Calculated properties

Q: What does PBEsol on r2SCAN+rVV10 geometries give for a free-standing (100) film of 8 cation layers cut from rock salt (Fm-3m) GaN (2×2 cell, with 2 H2O taken up on each face per 36 Å² cell) (remark: not checked against measurements)?
A: The ΔE_parent−wz with bulk wurtzite (P63mc) as reference is 873.2 meV per cation.

Q: What does PBEsol at r2SCAN's lattice give for the Cu–Si complex (Cu_Zn–Si_Zn) in wurtzite ZnO [No. 186] (charge +1, C1 symmetry, local vibrational mode: the highest of 6, mainly a stretch of O-Si) (remark: its lab check passed, but had no case like this)?
A: The ν_harm is 878 cm^-1.

Task: estimate the PBEsol on r2SCAN geometries result for palladium impurity atoms dissolved in hexagonal molybdenum carbide (MoC) [No. 187] (chemical potentials bounded by the elemental phases or spontaneous vacancy formation, competing compounds not considered) (remark: the same calculation in r2SCAN missed its lab check).
Answer: equilibrium activation energy Q for diffusion via Mo vacancies in the Mo-rich limit, measured from its lowest-energy site 8.95 eV and C-rich equilibrium activation enthalpy of diffusion via V_Mo, with its most stable site as the zero of energy 8.50 eV

Task: estimate the r²SCAN result for an O atom (bonded to 2 In and 1 Ga; 3.81 Å from the defect) at an O vacancy holding two H (charge +2; as one H on metal and a hydroxyl; the missing O was bonded to 1 In and 2 Ga; nearest metals Ga at 1.8 Å, In at 2.2 Å, Ga at 2.5 Å, Ga at 3.4 Å and Ga at 3.8 Å) in amorphous In-Ga-Zn oxide (In:Ga:Zn = 2:3:1) (remark: not checked against measurements; a learned potential made the glass; without the cell's charged background, about 0.2 eV higher per unit of positive charge; with the core hole its sign may differ).
Answer: initial-state O 1s core-level shift (CLS) from the mean O binding energy in the defect-free film -0.24 eV and change in the atom's initial-state O 1s binding energy on introducing the defect 0.22 eV

Q: What does PBEsol give for O diffusion along the Σ11 (332)[1-10] symmetric tilt grain boundary in bcc Mo (remark: the same calculation in r2SCAN missed its lab check)?
A: The E(substitutional O) − E(most stable O state there) is 1.66 eV and the E(O_i) − E(most stable O state there) is 0.00 eV.

Q: What does r²SCAN give for the Ga–Hf complex (Ga_Al–Hf_Al) in alpha-Al2O3 (charge +1, atom: Ga with 6 O at 1.88 to 2.11 Å, part of the defect)?
A: The ground-state q_Bader(Ga) is 1.97 e.

Q: What does r2SCAN+rVV10//rev-vdW-DF2 give for CH3CH2I on Ru(0001) in the presence of preadsorbed Cp (1.9 × 10¹⁴ cm⁻²) (periodic surface cell of 1.59 square nanometres) (remark: the same calculation in rev-vdW-DF2 missed its lab check on clean surfaces)?
A: The adsorbate binding energy (negative = attractive) is -1.45 eV.

Q: What does r2SCAN+rVV10 give for Co_n (n = 4) on an α-cristobalite SiO2(101) slab carrying 4.9 surface NH2 groups/nm² (most stable configuration found, no reaction with the surface) (remark: this method missed its lab check; may include a change of the surface itself; rests on an intact structure that is metastable against reacting with the surface; the surface is metastable, as it has a lower form)?
A: The energy gain per atom on clustering of isolated adatoms (positive if clustering is favourable) is 0.90 eV, the energy required to detach a single atom from the cluster onto the bare surface as an isolated adatom is 1.79 eV, the mean adsorption energy per atom relative to free atoms (positive = exothermic) is 2.43 eV and the binding energy relative to separate adsorbed clusters of 2 and 2 atoms (positive if bound) is 2.12 eV.

Task: estimate the LAK on r2SCAN geometries result for an O atom (bonded to 2 In and 1 Zn; 3.50 Å from the defect) at interstitial H (charge +1; as a hydroxyl; nearest metals Zn at 2.4 Å, Zn at 2.4 Å, Zn at 2.7 Å, In at 2.8 Å and Ga at 2.9 Å) in low-density a-InGaZnO4 (ρ = 5.24 g/cm³) (remark: such values missed their lab check; a learned potential made the glass; includes a lasting rearrangement of the glass).
Answer: oxygen-17 quadrupolar coupling C_Q 5.82 MHz

Q: What does TASK give for the V_O + 2H defect close to the orthorhombic Hf0.5Zr0.5O2(100)/amorphous Al2O3 interface (0.0 angstroms inside the Al2O3 (amorphous) from interface 1) (remark: one site in one model; shallow levels aren't counted; the passivant doesn't stay bonded at the defect; a nearby site is lower; a lower state of another sort isn't counted; its depth differs with its charge)?
A: The favored charge state at E_F = E_V of orthorhombic Hf0.5Zr0.5O2 is 4 e and the equilibrium defect charge state for E_F at the orthorhombic Hf0.5Zr0.5O2 CBM is -2 e.

Q: What does harmonic transition-state theory on RPBE//rev-vdW-DF2 give for the reaction Al(Me-amd)(C2H5)* → Al(C2H5)* + Me-amd* on Al/Cu-terminated η2-CuAl(001) (axes b < c < a) (Me-amd: N,N'-dimethylacetamidinate)?
A: The 200 °C forward rate constant, log10(k/s⁻¹) is 5.1, the 300 °C forward rate constant, log10(k/s⁻¹) is 6.7, the 400 °C forward rate constant, log10(k/s⁻¹) is 7.7 and the log10 of the site-normalized backward rate constant in s⁻¹ at unit coverages, 300 °C is 4.8.

Q: What does r2SCAN molecular dynamics give for one impact of a neutral 35 eV Ar atom on rearranged amorphous Si3N4 with NH2 and NH groups (0° off-normal, 0 K slab, initial line of flight 1.12 Å from N (z = 4.2 Å) and 0.41 Å from Si (z = 5.2 Å), depth z positive into the slab from the outermost host atom) (remark: one trajectory, not a mean; a learned potential made the glass)?
A: The projectile kinetic energy at 1 fs is 35.01 eV, the projectile kinetic energy at 6 fs is 34.95 eV, the projectile kinetic energy at 11 fs is 34.75 eV, the projectile kinetic energy at 16 fs is 34.41 eV, the projectile kinetic energy at 21.1 fs is 34.03 eV and the projectile kinetic energy at 26.2 fs is 32.69 eV.